Task: estimate the HSE06 hybrid DFT result for VBBiO in P4/nmm.
Answer: calculated band gap 0.00 eV

Task: estimate the SevenNet-l3i5 (machine-learned potential) result for FeTi2S4 in Fd-3m (remark: not the ground state).
Answer: shear modulus (Hill average) 14.11 GPa, Young's modulus (Hill average) 40.42 GPa, elastic constant C11 115.3 GPa, elastic constant C12 91.12 GPa, elastic constant C44 15.66 GPa and Poisson's ratio (Hill average) 0.432

Task: estimate the r2SCAN meta-GGA result for CsTlSnF6 in P312.
Answer: volume 23.1 Å³/atom

Q: What does DFT (PBEsol) give for NdZnIn3 in I4mm?
A: The magnetic moment is 0.72 μB/atom.

Task: estimate the DFT-LDA result for MnPd2Ga in Fm-3m.
Answer: magnetic moment 0.97 μB/atom

Task: estimate the HSE06 hybrid DFT result for MgTiBr6 in R-3.
Answer: formation energy -1.39 eV/atom

Q: What does DFT (PBEsol) give for Au2AgPd2Zn2 in C2/m?
A: The density of states within about 0.2 eV of the Fermi level is 0.290 states/eV per atom, the shear modulus (Hill average) is 33.94 GPa, the Young's modulus (Hill average) is 94.83 GPa, the Poisson's ratio (Hill average) is 0.397, the longitudinal speed of sound in a polycrystal is 3.884 km/s and the transverse speed of sound in a polycrystal is 1.604 km/s.

Task: estimate the PET-OMAD-S (machine-learned potential) result for WTiSi2C4 in P3m1 (10% unlike-species pairs, P3m1 ordering).
Answer: energy relative to the P3m1 order with 20% unlike pairs -10.38 meV/atom

Q: What does HSE06 hybrid DFT give for IrAuCd2In2 in P4/mmm?
A: The volume is 22.6 Å³/atom.

Task: estimate the DFT (PBEsol) result for YCoGe in P63/mmc (with the lattice vectors of UCoGe).
Answer: magnetic moment 0.00 μB/atom

Task: estimate the r2SCAN meta-GGA result for Sr2ZrPt3Sb4 in P-4m2 ((001) biaxial strain, ε = -2.4%).
Answer: volume 23.9 Å³/atom

Q: What does HSE06 hybrid DFT give for ZnY2SiN4 in I-42m?
A: The calculated smallest direct gap is 2.906 eV and the hole mass (harmonic mean over directions) is 1.504 m_e.